First-principles data

Crystal; Case; Theory; Remark; Result
amorphous phase of In-Ga-Zn-O with 1:2:1 cation stoichiometry; O atom (neighbours Ga at 2.00 Å (which has 6 O), Zn at 2.02 Å (4 O), In at 2.19 Å (6 O), In at 2.19 Å (5 O)), defect-free quenched configuration #8, spectral broadening 1 eV, measured ZnO peak used as the energy calibration standard; LAK with a full core hole on r2SCAN geometries; "not checked against measurements; a learned potential made the glass"; "O K-edge absorption cross section at the 1st of 3 peaks 0.96 Mb; σ_peak (O K-edge, 2nd of 3 peaks) 0.90 Mb; absolute height of the 3rd of 3 oxygen K-edge absorption peaks 0.82 Mb"
amorphous gallium-zinc oxide (1:1 Ga:Zn); "O atom (neighbours Ga at 1.89 Å (which has 4 O), Ga at 1.94 Å (5 O), Zn at 1.99 Å (3 O), Zn at 2.18 Å (4 O); 2.5 Å from the defect) at an O vacancy (charge 0; the missing O was bonded to 1 Ga and 3 Zn; nearest metals Zn at 1.5 Å, Ga at 1.7 Å, Zn at 1.8 Å, Zn at 2.5 Å and Ga at 3.3 Å), 1 eV line broadening, absolute energy scale set by the measured peak of ZnO"; r2SCAN with a full core hole; "not checked against measurements; a learned potential made the glass"; "O K-edge absorption cross section at the 1st of 3 peaks 1.20 Mb; σ_peak (O K-edge, 2nd of 3 peaks) 0.92 Mb; absolute height of the 3rd of 3 oxygen K-edge absorption peaks 0.52 Mb"
amorphous phase of In-Ga-Zn-O with 2:1:1 cation stoichiometry; mean spectrum of 8 random O atoms, defect-free quenched configuration #8, spectral broadening 1 eV, measured ZnO peak used as the energy calibration standard; r2SCAN with a full core hole; "not checked against measurements; a learned potential made the glass"; O K-edge XANES peak cross-section (only peak) 1.04 Mb
low-density amorphous InGaZnO4 (5.53 g/cm³); O atom (neighbours Zn at 1.91 Å (which has 4 O), In at 2.05 Å (4 O), In at 2.25 Å (6 O), In at 2.52 Å (6 O)), defect-free quenched configuration #6, spectral broadening 1 eV, measured ZnO peak used as the energy calibration standard; r2SCAN with half a core hole; "not checked against measurements; a learned potential made the glass"; "O K-edge absorption cross section at the 1st of 5 peaks 0.89 Mb; σ_peak (O K-edge, 2nd of 5 peaks) 1.06 Mb; absolute height of the 3rd of 5 oxygen K-edge absorption peaks 0.97 Mb; O K-edge absorption cross section at the 4th of 5 peaks 0.54 Mb; O K-edge absorption cross section at the 5th of 5 peaks 0.52 Mb"
amorphous gallium-zinc oxide (1:2 Ga:Zn); "O atom (neighbours Zn at 1.89 Å (which has 4 O), Zn at 1.92 Å (4 O), Zn at 2.00 Å (4 O), Zn at 2.13 Å (3 O); 3.31 Å from the defect) at an O vacancy (charge 0; the missing O was bonded to 1 Ga and 2 Zn; nearest metals Zn at 1.6 Å, Zn at 1.6 Å, Ga at 1.6 Å, Zn at 3.3 Å and Zn at 3.4 Å), 1 eV line broadening, absolute energy scale set by the measured peak of ZnO"; r2SCAN with half a core hole; "not checked against measurements; a learned potential made the glass"; "O K-edge absorption cross section at the 1st of 3 peaks 0.99 Mb; σ_peak (O K-edge, 2nd of 3 peaks) 0.77 Mb; absolute height of the 3rd of 3 oxygen K-edge absorption peaks 0.50 Mb"
amorphous indium-gallium oxide (1:5 In:Ga); "O atom (of a hydroxyl; neighbours Ga at 1.90 Å (which has 4 O), Ga at 2.06 Å (5 O); H at 0.977 Å; 0.98 Å from the defect) at interstitial H (charge +1; as a hydroxyl; nearest metals Ga at 2.4 Å, Ga at 2.6 Å, Ga at 2.9 Å, Ga at 2.9 Å and In at 3.1 Å), 1 eV line broadening, absolute energy scale set by the measured peak of ZnO"; r2SCAN with half a core hole; "not checked against measurements; a learned potential made the glass; includes a lasting rearrangement of the glass"; "O K-edge absorption cross section at the 1st of 3 peaks 1.23 Mb; σ_peak (O K-edge, 2nd of 3 peaks) 1.13 Mb; absolute height of the 3rd of 3 oxygen K-edge absorption peaks 0.48 Mb"
amorphous phase of In-Ga-Zn-O with 2:1:3 cation stoichiometry; O atom (neighbours Zn at 1.90 Å (which has 4 O), Zn at 1.92 Å (5 O), In at 2.17 Å (6 O), Zn at 2.50 Å (5 O)), defect-free quenched configuration #1, spectral broadening 1 eV, measured ZnO peak used as the energy calibration standard; r2SCAN with a full core hole; "not checked against measurements; a learned potential made the glass"; "O K-edge absorption cross section at the 1st of 4 peaks 0.70 Mb; σ_peak (O K-edge, 2nd of 4 peaks) 0.69 Mb; absolute height of the 3rd of 4 oxygen K-edge absorption peaks 0.80 Mb; O K-edge absorption cross section at the 4th of 4 peaks 0.39 Mb"
amorphous Ga-Zn oxide (Ga:Zn = 5:1); O atom (neighbours Ga at 1.82 Å (which has 4 O), Ga at 1.94 Å (5 O), Zn at 2.26 Å (6 O)), defect-free, quenched sample 5, 1 eV broadening, energy scale calibrated to ZnO's measured peak; LAK with a full core hole on r2SCAN geometries; "not checked against measurements; a learned potential made the glass"; "O K-edge absorption cross section at the 1st of 3 peaks 1.14 Mb; σ_peak (O K-edge, 2nd of 3 peaks) 0.73 Mb; absolute height of the 3rd of 3 oxygen K-edge absorption peaks 0.73 Mb"
amorphous phase of In-Ga-Zn-O with 2:2:1 cation stoichiometry; O atom (neighbours Zn at 2.06 Å (which has 4 O), In at 2.13 Å (5 O), In at 2.13 Å (5 O), In at 2.19 Å (6 O)), defect-free quenched configuration #5, spectral broadening 1 eV, measured ZnO peak used as the energy calibration standard; LAK with a full core hole on r2SCAN geometries; "not checked against measurements; a learned potential made the glass"; "O K-edge absorption cross section at the 1st of 2 peaks 1.13 Mb; σ_peak (O K-edge, 2nd of 2 peaks) 0.82 Mb"
amorphous phase of In-Ga-Zn-O with 2:1:2 cation stoichiometry; O atom (neighbours In at 2.06 Å (which has 6 O), In at 2.08 Å (4 O), In at 2.16 Å (5 O)), defect-free quenched configuration #7, spectral broadening 1 eV, measured ZnO peak used as the energy calibration standard; r2SCAN with a full core hole; "not checked against measurements; a learned potential made the glass"; "O K-edge absorption cross section at the 1st of 2 peaks 0.95 Mb; σ_peak (O K-edge, 2nd of 2 peaks) 0.88 Mb"
amorphous In-Ga-Zn oxide (In:Ga:Zn = 2:3:1); "O atom (neighbours Ga at 1.88 Å (which has 4 O), In at 2.05 Å (5 O), In at 2.36 Å (7 O), In at 2.44 Å (6 O); 2.31 Å from the defect) at an O vacancy (charge +2; the missing O was bonded to 3 In and 1 Ga; nearest metals In at 2.4 Å, In at 2.4 Å, In at 2.5 Å, Ga at 2.6 Å and Ga at 2.6 Å), 1 eV broadening, energy scale calibrated to ZnO's measured peak"; r2SCAN with half a core hole; "not checked against measurements; a learned potential made the glass; includes a lasting rearrangement of the glass"; "O K-edge absorption cross section at the 1st of 4 peaks 1.24 Mb; σ_peak (O K-edge, 2nd of 4 peaks) 0.98 Mb; absolute height of the 3rd of 4 oxygen K-edge absorption peaks 0.86 Mb; O K-edge absorption cross section at the 4th of 4 peaks 0.48 Mb"
amorphous indium-gallium oxide (2:1 In:Ga); "O atom (neighbours Ga at 1.81 Å (which has 4 O), Ga at 1.90 Å (4 O), In at 2.13 Å (6 O); 3.4 Å from the defect) at an O vacancy (charge 0; the missing O was bonded to 1 In and 2 Ga; nearest metals In at 1.5 Å, Ga at 1.9 Å, In at 3.2 Å, Ga at 3.2 Å and Ga at 3.4 Å), 1 eV line broadening, absolute energy scale set by the measured peak of ZnO"; LAK with a full core hole on r2SCAN geometries; "not checked against measurements; a learned potential made the glass; includes a lasting rearrangement of the glass"; "O K-edge absorption cross section at the 1st of 2 peaks 1.08 Mb; σ_peak (O K-edge, 2nd of 2 peaks) 0.94 Mb"